DFT results

Formula & Space group & System & Theory & Remark & Result \\
\hline
InGaZnO$_4$ in the amorphous state & - & O atom (bonded to 3 In and 1 Ga; 2.58 Å from the defect) at an O vacancy (charge +2; the missing O was bonded to 3 In and 1 Zn; nearest metals In at 2.2 Å, Zn at 2.3 Å, In at 2.4 Å, In at 2.6 Å and Ga at 3.1 Å) & HSE06 on r²SCAN geometries & such values missed their lab check; a learned potential made the glass & ¹⁷O QCC (C_Q) -0.86 MHz \\
O-precovered Ru(0001) (0.25 ML, hcp sites, 2×2) & - & F atom (bonded to 2 Ru of the surface) of reacted hexafluorobutadiene (split into F (on Ru) and C4F5 (on O and Ru)), adsorbed at an areal density of 0.99/nm² & r²SCAN ΔSCF on r²SCAN+rVV10 geometries & its lab check passed, but had no case like this; other products may be lower & Fermi-referenced F 1s XPS binding energy calibrated to a single measured peak 682.88 eV \\
Pca2₁ ZrO$_2$ with 3.12% Ti on the cation sites & - & 0 GPa, Zr$_{31}$TiO$_{64}$ quasirandom supercell, single configuration & HSE06 & not checked against measurements & theoretical VBM–CBM gap (counting any defect levels) 4.82 eV \\
rutile (titania) & - & point defect Cu$_{Ti}$, charge 0, spin 3/2, about C1 symmetry, nucleus: O with 3 Ti at 1.93 to 2.03 Å, 4.58 Å from the atom with the most spin, mean of 2 alike & r²SCAN on HSE06 geometries & a lower, rearranged state exists; in a test radical the isotropic part was over 25% off the all-electron value & ¹⁷O hyperfine coupling (A$_{xx}$ + A$_{yy}$ + A$_{zz}$)/3 -1.94 MHz; ¹⁷O anisotropic hfi parameter (A∥ − a)/2 -1.92 MHz \\
amorphous phase of In-Ga-Zn-O with 5:1:6 cation stoichiometry & - & O atom (bonded to 2 In and 2 Zn; 3.47 Å from the defect) at interstitial H (charge +1; as a hydroxyl; nearest metals Zn at 2.3 Å, In at 2.4 Å, In at 2.5 Å, Zn at 2.6 Å and In at 3.0 Å) & r2SCAN & not checked against measurements; a learned potential made the glass; without the cell's charged background, about 0.2 eV higher per unit of positive charge; with the core hole its sign may differ & O 1s binding energy shift in the initial-state approximation, relative to the O mean in the pristine film -0.03 eV; ΔE$_B$(O 1s, initial state) with respect to the same site in the defect-free cell 0.12 eV \\
fluorosilicate glass (SiOF) with 7% F (modelled as Si36F8O68) & - & one HF molecule, at one cell's bottleneck, in a ring of 13 Si and 13 O atoms, centred 2.34 Å from the nearest atom of the undisturbed glass, closest contact H to O 1.80 Å & r²SCAN on r²SCAN+rVV10 geometries & not checked against measurements; the glass is a bond-switching model & bottleneck energy of the easiest permeation path through the glass, relative to the permeant in vacuum -0.11 eV; diffusion barrier (highest point on the lowest-barrier path through the glass, relative to the lowest-energy site) 0.23 eV \\
short-circuited Al(111)/wurtzite Al$_{0.67}$Sc$_{0.33}$N(0001)/Al(111) capacitor & - & 8 cation planes thick, ordered alloy with zigzag chains of the rarer cation, fcc Al strained to fit the film, abrupt single-domain model, with 1/3 N removed and 1/3 O added for each outermost cation at its top interface, polarized away from the top interface, at the interface that the polarization points away from & r²SCAN+rVV10 & not checked against measurements & areal density of N(film)–Al(electrode) contacts 7.2 per nm²; shortest distance from a film nitrogen atom to an electrode aluminum atom 1.95 angstrom; mean contact distance d(N_film–Al_electrode) 1.95 angstrom; areal density of Sc(film)–Al(electrode) contacts 10.9 per nm²; shortest distance from a film scandium atom to an electrode aluminum atom 2.94 angstrom; mean contact distance d(Sc_film–Al_electrode) 3.18 angstrom \\
adsorbate-free Ge(100) with buckled Ge-Ge dimers in a p(2×2) arrangement & - & Cl atom (in BCl2; bonded to B; one of 2 alike) of reacted BCl3 (split into BCl2 (on Ge) and Cl (on Ge)), adsorbed at an areal density of 0.78/nm² & HSE06 ΔSCF on r²SCAN+rVV10 geometries & its lab check passed, but had no case like this; other products may be lower; less sure, as electrons probably drifted into a level that the hole pulls down & binding energy E$_b$ of the chlorine 2p3/2 level with respect to the vacuum level of the surface without adsorbates (calibrated to one measured line) 204.77 eV \\
amorphous InGaO_x (In/Ga = 1/5) & - & In atom (bonded to 5 O at 2.07 to 2.37 Å), no defects, quench #1 & r²SCAN with semicore states & such values missed their lab check, which had only other elements; a learned potential made the glass & ¹¹⁵In NMR quadrupolar coupling parameter C_Q 437 MHz \\
C at the coincidence interface of Ru(0001) with O-terminated α-quartz SiO2(0001) & - & one solute atom per 0.82 nm², matched at 13:4 surface cells, rotated by 13.9°, SiO2 strained by -0.9% and -0.9% & r2SCAN & this method missed its lab check; an idealized interface, with no sites tried inside the SiO2; the fracture surfaces are metastable; the bare oxygen-rich face may have a lower form & Rice-Wang strengthening energy per solute atom (positive = strengthening, negative = embrittling), solute remaining on the Ru surface -0.58 eV; W$_{sep}$(segregated) − W$_{sep}$(clean), solute on the Ru free surface -0.11 J/m2 \\
amorphous In-Zn oxide (In:Zn = 1:3) & - & O atom (bonded to 4 Zn; 3.58 Å from the defect) at interstitial H (charge -1; as a hydroxyl; nearest metals Zn at 2.0 Å, Zn at 2.2 Å, Zn at 2.6 Å, In at 2.6 Å and Zn at 2.7 Å) & r2SCAN & not checked against measurements; a learned potential made the glass; it may ionize in a larger cell; metals trap two of the electrons, and in HSE06 such forms are almost never as stable as charge +1; without the cell's charged background, about 0.2 eV higher per unit of positive charge; with the core hole its sign may differ & O 1s binding energy shift in the initial-state approximation, relative to the O mean in the pristine film -0.19 eV; ΔE$_B$(O 1s, initial state) with respect to the same site in the defect-free cell -0.16 eV \\
gas-phase reaction Si(CH3)3(NHSi(CH3)3) + Si(OH)3(Si(OH)3) → Si(CH3)3(Si(OH)3) + Si(CH3)3(NHSi(OH)3) & - & second reactant: a molecular model of an oxygen vacancy, which is an Si-Si bond; surface modeled: silica & transition-state theory with Eckart tunneling on ωB97M-V//ωB97X-D3(BJ) & not checked against measurements & decadic logarithm of the reaction rate constant in cm³ per molecule per second at 100 °C in the high-pressure limit -34.2; decadic logarithm of the reaction rate constant in cm³ per molecule per second at 200 °C in the high-pressure limit -31.0; decadic logarithm of the reaction rate constant in cm³ per molecule per second at 300 °C in the high-pressure limit -28.9; decadic logarithm of the reaction rate constant in cm³ per molecule per second at 400 °C in the high-pressure limit -27.4 \\
a-Al$_2$O$_3$ with a surface OH coverage of 7.2 per nm² & - & reaction [C4H9O3P]H* + HfCl4 → [C4H9O3P]HfCl3* + HCl at a full inhibitor layer of butylphosphonic acid (bound by BuPO3H2 + OH* → PC4H10O3* + H2O; 5.4 per nm²), 1.11 nm² supercell & ωB97M-V//r²SCAN+rVV10 & not checked against measurements; a product has no bond to the surface, and might desorb; one patch of a glass that a learned potential made; other bonds change too; the reference layer relaxed to a lower form; the slab has a lower form & overall energy change of reaction from isolated reactants to isolated products 0.25 eV \\
monoclinic hafnium dioxide & P2$_1$/c, monoclinic & H$_{i}$–H$_{i}$ center, M$_{tot}$ = 1 μ_B at q = +1, M$_{tot}$ = 0 μ_B at q = 0, metastable state at q = +1 & HISS & one charge is never the lowest (negative U); one vibration describes it poorly; such barriers missed their lab check, and real ones can be far lower & classical electron trapping barrier from configuration-coordinate potential energy curves, defect charge +1 before capture 0.03 eV \\
Al(C$_2$H$_3$O$_3$)(H$_2$O)$_4$²⁺ (aq) & - & octahedral, singlet, ligand bound by 1 alcohol OH and 1 carboxyl O, protonated at coordinated alcohol O; ligand, in any protonation state: glycolate & B3LYP-D4/C-PCM with no outer waters & - & O–H bond length of the H with the most positive partial charge 0.973 angstrom; vibrational zero-point energy 417.8 kJ mol⁻¹; coordination number of Al 6 \\
amorphous In-Ga oxide (In:Ga = 3:1) & - & O atom (neighbours In at 2.07 Å (which has 4 O), In at 2.15 Å (6 O), In at 2.20 Å (6 O); 2.83 Å from the defect) at an O vacancy (charge 0; the missing O was bonded to 2 In and 1 Ga; nearest metals Ga at 1.6 Å, In at 2.0 Å, In at 2.2 Å, Ga at 3.0 Å and In at 3.5 Å) & LAK on r²SCAN geometries & such values missed their lab check; a learned potential made the glass & ¹⁷O QCC (C_Q) 2.40 MHz; electric field gradient asymmetry parameter 0.46 \\
the gas-phase reaction SiCpCl3 → SiCl3 + Cp & - & - & a collision-limit estimate on CCSD(T)//PBE0-D3(BJ) & not checked against measurements & upper bound on log10(k∞/s⁻¹) at 200 °C -15.4; upper bound on log10(k∞/s⁻¹) at 300 °C -9.2; upper bound on log10(k∞/s⁻¹) at 400 °C -4.9 \\
the aqueous cleavage of the W-O bond of WO2(OH)-OWO2OH (a cluster model of WO3) by water & - & 3 further explicit waters, in pure water, hydrolysis & ωB97M-V/SMD//B3LYP-D4 & this method missed its lab check; includes the metal's uptake of water; the metal may hold too few waters; forms with a further bridge, which can be much lower, were left out & electronic energy of the entrance-channel complex relative to the separated-reactant asymptote -104.1 kJ mol⁻¹; electronic activation energy ΔE‡ for breaking the W–O bond, referenced to infinitely separated reactants -48.4 kJ mol⁻¹; electronic energy of the product complex relative to the isolated reactants -48.2 kJ mol⁻¹ \\
amorphous phase of In-Ga-Zn-O with 1:3:6 cation stoichiometry & - & O atom (bonded to 1 Ga and 2 Zn; to 1 Ga and 3 Zn without the defect; 1.42 Å from the defect) at an O vacancy (charge +2; the missing O was bonded to 1 Ga and 3 Zn; nearest metals Ga at 2.1 Å, Zn at 2.4 Å, Zn at 2.4 Å, Zn at 2.6 Å and Zn at 2.9 Å) & r2SCAN & such values missed their lab check; a learned potential made the glass; includes a lasting rearrangement of the glass & ¹⁷O QCC (C_Q) 4.61 MHz; electric field gradient asymmetry parameter 0.27 \\
a-Si$_3$N$_4$ slab terminated by NH$_2$ (4.3 nm⁻²) and NH (4.3 nm⁻²) & - & reaction MoO2Br2 → MoO2Br2* (in which the surface's Si-N bond parts) at a full inhibitor layer of acetylacetone (enol) (bound by Hacac + NH2* → C5H7O2* + NH3; 3.4 per nm²), less one molecule per cell,, 1.16 nm² surface unit cell, gas-phase pressure of 10 Pa & transition-state theory on r²SCAN+rVV10 & not checked against measurements; an unconfirmed saddle; its edge-sharing tetrahedra may be unusually reactive; one patch of a glass that a learned potential made; the slab has a lower form; with estimated vibrations & log10 of the net turnover frequency in s⁻¹ at 250 °C, neglecting competing reactions -10.7; log10 of the net turnover frequency in s⁻¹ at 400 °C, neglecting competing reactions -8.4; log10 of the net turnover frequency in s⁻¹ at 550 °C, neglecting competing reactions -7.1 \\
hexagonal gallium(III) nitride & - & point defect Ti$_{Ga}$, total magnetic moment 0 μB for q = +1 and 1 μB for q = 0 & DD-r²SCAN & - & mass-weighted lattice relaxation ΔQ between the +1 and 0 charge states 1.13 amu^½ Å; maximum displacement of any atom between the q = +1 and q = 0 geometries 0.10 angstrom \\
reaction NbCp(CO)4* → NbCp(CO)3* + CO* on Si-terminated NbSi2(10-12) & - & - & rev-vdW-DF2 & this method puts whole depositions too far uphill; the surface itself rearranges & ΔE$_{rxn}$ (species adsorbed separately) -1.40 eV \\
hydroxylated (111) surface of MgO with a bridging OH coverage of 13.1 nm⁻² & - & surface O atom (bonded to H and 3 Mg, and to Mg of the adsorbate; 0.1 Å above the adsorbate-free surface's top heavy atom; one of 2 alike) beside the adsorbed product of the step O-Mg(C5H5)* + H2O → O-Mg(OH)* + CpH (earlier: MgCp2 binds at O-H and loses Cp as CpH), adsorbed at an areal density of 1.09/nm² & r²SCAN on r²SCAN+rVV10 geometries & the product may have lower forms & ground-state q$_{Bader}$(O) -1.49 e; QTAIM charge of O in the presence of the core hole, including the hole's charge -0.89 e; initial-state O 1s CLS range over like atoms (max − min) 0.11 eV \\
one Pd atom on free-standing graphene with a Stone-Wales defect & - & - & HSE06+rVV10 on r²SCAN+rVV10 geometries & the same calculation in r2SCAN+rVV10 missed its lab check & E$_{ads}$ at the most favorable site, referenced to the isolated atom, positive for binding 1.63 eV; energy at the global minimum site vs. adatom on the pristine sheet -0.44 eV \\
adsorbate-free W(100) & - & one impact of a neutral 15 eV He atom, incident along the normal, on a line that passes 1.16 Å from W at the top and 1.63 Å from W at the top, slab at 0 K & RPBE on r²SCAN geometries & not checked against measurements; one trajectory, not a mean; too near zero to tell its sign & residual energy change ΔE (relaxed slab and departed species at rest minus unperturbed slab and free projectile) 0.01 eV \\
rutile TiO2 with 4 Ta for Ti and 1 Ti vacancy in 12 formula units & - & lowest arrangement found, stress-free, space group Pmmm, the ideal rutile cell's axes a ≤ b, single domain at 0 K and fixed strain & LDA & the same calculation in r2SCAN+rVV10 missed its lab check; the rutile cell can't hold a distortion that may lower it; functionals disagree on whether it's polar; undoped rutile TiO2 comes out much too soft & ⟨ε$_s$⟩ 237; ε$_s$ along a 233; zero-frequency dielectric constant for E ∥ b 233; static permittivity ε$_c$ 244 \\
cubic diamond (carbon) & - & point defect Co$_{C}$, BTE-RTA, T = 300 K, q = +1, n$_{def}$ = 1e20 cm⁻³, carrier-phonon scattering not included & PBEsol (partly with r²SCAN force constants) + T-matrix and Boltzmann transport & the same calculation in r2SCAN missed its lab check on dopants that give free carriers; from a small supercell, whose images affect the defect strongly & upper cutoff frequency for 50% of the cumulative phonon thermal conductivity 9.7 THz; MFP at the 50% point of the phonon thermal conductivity accumulation function 260 nm \\
(20$\bar{2}$5) symmetric tilt boundary about the [1$\bar{2}$10] axis in hexagonal close-packed Os & - & - & PBEsol & the same calculation in r2SCAN missed its lab check; a lower structure may exist; may depend on the cell's size & σ$_{GB}$ (grain boundary energy) 2.007 J/m2 \\
hexafluorobutadiene adsorbed on bare TiN(100) & - & coverage 0.86 per nm², reacted: split into C4F5 (on Ti) and F (on Ti), 1 C-F bond opened & rev-vdW-DF2 & the same calculation in r2SCAN+rVV10 missed its lab check; other products may be lower & reactive adsorption energy relative to the gas-phase molecule (negative = exothermic) -3.47 eV \\
2×1-reconstructed Si(001) with rebonded SB steps, otherwise H-terminated & - & reaction NH3(g) → NH2* + H* (dissociative adsorption) at two neighbouring rebonded atoms at a step's foot (bare Si and bare Si), 4.73 nm² surface cell & r²SCAN+rVV10 & - & d(N–Si) at the TS (bond formed) 1.85 angstrom; d(H–Si) at the TS (bond formed) 1.86 angstrom; TS bond length of the N–H bond that is cleaved 1.38 angstrom; lower bound on ν‡ (imaginary mode, absolute value) 1273 1/cm \\
Rb3Cu8S6 & C2/m & r2SCAN structure, axes b < c < a & r²SCAN + spin-orbit coupling + Boltzmann transport with a constant relaxation time & the same calculation in r2SCAN missed its lab check on Hall coefficients for a constant mean free path; so anisotropic that a polycrystal's value can lie far from the mean & ordinary ⟨R$_H$⟩ (295 K, B → 0, orientation average) -6.88 ×10⁻¹⁰ m³/C \\
Ag in place of one Si atom 0.6 Å below the Ni-terminated δ-Ni2Si(100) surface & - & axes b < a < c & rev-vdW-DF2 & this method missed its lab check on pure metals; the clean slab may be magnetic & formation energy of substitutional Ag on the Si site (referenced to the elemental solids) 2.42 eV \\